compound, symmetry, functional, net moment [μB/atom]
Heusler Rh2CuSn, Fm-3m, DFT (r2SCAN), 0.00
Pt5PbP, P4/mmm, DFT (r2SCAN), 0.00
CuGeI3, Pm, r2SCAN+rVV10, 0.00
ReGa2Ge, P4_2nm, DFT (r2SCAN), 0.00